Ca4PSe2Cl [No. 139] by HSE06 → calculated smallest direct gap 2.484 eV, shear modulus (Hill average) 31.42 GPa, Young's modulus (Hill average) 76.64 GPa, elastic constant C11 111.6 GPa, elastic constant C12 20.75 GPa, elastic constant C13 20.07 GPa
NiSr2H4 [No. 139] by PBEsol0 → calculated smallest direct gap 1.779 eV